Calculated properties

| formula | symmetry | case | method | remark | result |
|---|---|---|---|---|---|
| Ba2YSnO6 | Fm-3m | - | DFT (r2SCAN) | - | absolute value of the spin moment μ_S at the O site (SOC included) 0.17 Bohr magnetons; total spin moment M_spin with spin–orbit coupling (SOC) 1.00 μB per formula unit |
| SrY3Ir8 | R3m | - | DFT (r2SCAN) | - | real part of the relative permittivity at 633 nm -13; imaginary part of the relative permittivity at 633 nm 34 |
| lanthanum oxyselenide (La2O2Se) | I4/mmm | - | DFT (r2SCAN) | - | absolute value of the nuclear quadrupole coupling constant of oxygen 0.492 MHz; frequency of the uppermost O NQR line 0.148 MHz; V_zz at the Se nucleus -1.89 ×10²¹ V/m²; asymmetry parameter of the electric field gradient at Se 0.00 |
| Sr2Ag3Au2 | C2/m | - | DFT (r2SCAN) | - | formation enthalpy -0.5 eV/atom |
| Np2MnIr3 | R-3m | Ir-193 Mossbauer data | DFT (r2SCAN) | - | Ir IS vs. Ir metal 1.25 mm/s |
| PbFeNpO6 | P-31c | - | r2SCAN+U shifted to the HSE06 gap | - | calculated energy difference ΔE (absorption onset minus band gap) 0.08 eV; direct absorption onset at α = 10 μm⁻¹ 2.96 eV; optical absorption coefficient for vertical transitions at a wavelength of 589 nm 2.4 per μm; theoretical maximum power conversion efficiency of a 0.5 μm thick solar cell from direct absorption 19.0 % |
| Sr4Cu3Si | Pmm2 | - | DFT (r2SCAN) | metallic, and in good metals electrons carry most of the heat | bulk-to-shear modulus ratio 1.81; longitudinal speed of sound 3.65 km/s; transverse sound velocity 2.06 km/s; average speed of sound 2.29 km/s; T_D 224 K; minimal lattice thermal conductivity (k_min) 0.47 W m⁻¹ K⁻¹ |
| C9H8INO2S | P-1 | - | r2SCAN + SOC | - | E_g (r2SCAN+SOC) 2.87 eV |
| FeNi2Cu | P4/mmm | - | DFT (r2SCAN) | - | nearest-neighbour bond length d(Fe–Ni) 2.48 angstrom; nearest-neighbour bond length d(Ni–Cu) 2.50 angstrom |
| Na3Sr3BiSb2 | P-62m | - | r2SCAN+rVV10 | - | formation enthalpy -1.0 eV/atom |
| Ba2Pd4InBi3 | P-4m2 | - | r2SCAN+rVV10 | - | colour parameter L* 74; CIE 1976 a* coordinate 11; CIE 1976 b* coordinate 19; C* value in CIELAB color space 22 |
| MgIrP | P21/c | - | DFT (r2SCAN) | - | imaginary part of the dielectric constant due to interband transitions at 3 eV 15; imaginary part of the dielectric constant due to interband transitions at 5 eV 10 |